Sr3Ga2O6 (space group P21/c) / DFT-HSE06 / theoretical minimum direct band gap: 4.52 eV / crystallographic density D_x: 4.38 g/cc / signed distance to the hull of all other phases (positive above): 45 meV per atom
La2Pd2O5 (space group P42/m, #84) / DFT-HSE06 / theoretical minimum direct band gap: 2.96 eV
Ca2CeO4 (space group Pbam) / DFT-HSE06 / theoretical minimum direct band gap: 4.17 eV
CsBiCl4 (space group Cmc21) / DFT-HSE06 / theoretical minimum direct band gap: 2.70 eV